First-principles data

An O atom (bonded to 4 In; 3.90 Å from the defect) at an O vacancy (charge 0; the missing O was bonded to 4 In; nearest metals In at 1.5 Å, In at 2.2 Å, In at 2.2 Å, In at 2.5 Å and In at 3.7 Å) in amorphous In-Ga oxide (In:Ga = 3:1) was studied in LAK on r2SCAN geometries (remark: such values missed their lab check; a learned potential made the glass), where its quadrupole coupling C_Q of ¹⁷O equals 1.79 MHz.

A Brᵢ center in AuAl₂ (Fm3̄m, no. 225) (most stable site, Br next to 4 Al and 1 Au, host Au displaced off the lattice sites, Br taken from HBr with release of H₂) was studied in r2SCAN meta-GGA (remark: not checked against measurements; the lowest interstitial has a host atom off its site, which may take a high barrier to reach; in the undisturbed crystal it would dissolve less, bind to vacancies much more strongly and perhaps move faster), where its solution energy (without zero-point energy) equals 3.50 eV and its solution energy (with zero-point energy) equals 3.50 eV.